- adsorbate-free (111) surface of CoSi2 with Si/Co/Si as its top three atomic layers, surface Si atom (bonded to 3 Co and 3 Si, and to F of the adsorbate; 0.2 Å below the adsorbate-free surface's top heavy atom; one of 3 alike) beside reacted ClF3 (split into Cl (on Si) and 3 × F (on Si)), θ = 0.91 nm⁻²: r2SCAN+rVV10 (remark: other products may be lower) smallest bond length d(Si–Co) 2.36 angstrom, maximum Si–Co bond length 2.39 angstrom, shortest Si–Si bond length 2.50 angstrom, longest Si–Si bond 2.52 angstrom, silicon–fluorine bond distance to the adsorbate 1.60 angstrom